Calculated properties

At the revPBE+D3(BJ) level, ordered Ga0.75Al0.25N (Cm, no. 8) (Cm order with 29% unlike pairs) (remark: doubtful: it includes the strain energy of another functional's geometry) shows an energy relative to the Cm order with 33% unlike pairs of -1.084 meV/atom.
According to CHGNet 0.3.0 (machine-learned potential), ordered Sn0.125Si0.375Ge0.5 (Cm, no. 8) (Cm order with 42% unlike pairs) has an energy relative to the Cm order with 33% unlike pairs of 4.218 meV/atom.
According to DFT-LDA, Sn4S5Se3 (Cm) (Cm order with 54% unlike pairs) has an energy relative to the Cm order with 33% unlike pairs of -3.597 meV/atom.
At the DFT (PBEsol) level, CdHgZn3Te5 (Cm) (Cm order with 67% unlike pairs) shows an energy relative to the Cm order with 33% unlike pairs of -0.100 meV/atom.
At the DFT-LDA level, ordered SnS1.5Se0.5 (Cm, no. 8) (Cm order with 42% unlike pairs) (remark: doubtful: it includes the strain energy of another functional's geometry) shows an energy relative to the Cm order with 33% unlike pairs of 0.083 meV/atom.